According to DFT (r2SCAN), H bound to the W vacancy in WC (tungsten carbide) (P-6m2) (H next to 1 C, including the vacancy's formation, H taken from H2 gas, removed W referred to the pure element) (remark: not checked against measurements) has a dissolution energy neglecting zero-point vibrations of 6.13 eV and a heat of solution with zero-point correction of 6.25 eV.